| crystal | symmetry | system | theory | formation energy [eV per atom] | lab value |
|---|---|---|---|---|---|
| NaMnAs | Pnma | - | r2SCAN+rVV10 | -0.60 | - |
| Ce3Sc4CuZn2 | P4/mmm | - | PBE | -0.19 | - |
| NaRhH6 | Amm2 | - | r2SCAN | -0.08 | - |
| BaCr2F7 | C2 | - | r2SCAN | -3.35 | - |
| La6NiAl2 | Immm | no spin | r2SCAN | -0.23 | - |
| KNbSe2 | P63/mmc | - | PBE | -1.00 | - |
| UO3 | I4/mcm | - | r2SCAN | -3.24 | UO3 (phase not stated): formation enthalpy -294 kcal/mol (298 K) |
| RuAsS | Fdd2 | - | r2SCAN | -0.58 | - |
| Ga6Te7I4 | Imm2 | - | r2SCAN | -0.46 | - |
| RbNiPdF5 | Pmmm | - | r2SCAN+U | -2.09 | - |
| CmNi2GeP | I4mm | - | r2SCAN | -0.84 | - |
| NiCr2O4 | C2/m | - | r2SCAN | -2.05 | NiCr2O4 (phase not stated): formation enthalpy -342 kcal/mol (298 K) |
| RbCr2AsSe2 | P-6m2 | - | r2SCAN+rVV10 | -0.85 | - |
| NaAg3TiS4 | P-43m | - | r2SCANh | -0.87 | - |
| ScTeI | Pmmn | - | r2SCAN+D4 | -1.44 | - |
| Li2CdSiS4 | Pna2_1 | - | HSEsol | -1.10 | - |
| Li2PdTe | P6_3/mmc | - | PBE | -0.69 | - |
| NaLi2BeAlS4 | P2_1 | non-spin-polarized | r2SCANh | -1.40 | - |
| HgIBr | C2/m | - | r2SCAN+rVV10 | -0.43 | - |
| LiS·H2O | Immm | - | r2SCAN | -1.03 | - |
| Rh3Zn5 | Cmmm | - | r2SCAN+rVV10 | -0.43 | - |
| LuCuMgS3 | Cmcm | - | HSEsol | -1.52 | - |
| Ce3AcTe2F8 | Pmc2_1 | - | r2SCAN+U | -3.89 | - |
| Mg2NiIr | Fm-3m | - | r2SCAN | -0.25 | - |